compound	system	functional	remark	defect-induced Zn 2p BE shift in the initial-state approximation (one atom, 4.0 Å from the defect center) [eV]	defect-induced O 1s BE shift in the initial-state approximation (one atom, 4.0 Å from the defect center) [eV]	defect-induced O 1s BE shift in the initial-state approximation (one atom, 4.1 Å from the defect center) [eV]	defect-induced Zn 2p BE shift in the initial-state approximation (one atom, 4.2 Å from the defect center) [eV]	defect-induced O 1s BE shift in the initial-state approximation (one atom, 4.3 Å from the defect center) [eV]	defect-induced In 3d BE shift in the initial-state approximation (one atom, 4.6 Å from the defect center) [eV]
a-HfO2/a-InGaZn4O7 stack	Zn vacancy with added H (charge +2; spin moment 1 μB; 2.5 Å into the amorphous InGaZn4O7 from the interface; nearest its centre are O at 1.4 Å, Ga at 1.4 Å and O at 1.9 Å) in a stack	PBEsol on HSE06 geometries	atoms' shifts narrowly missed their lab check; one small model of the interface; includes a wider rearrangement of the stack; atoms move off their sites; the passivant doesn't stay bonded at the defect	-0.26	-0.38	0.10	0.17	0.16	0.31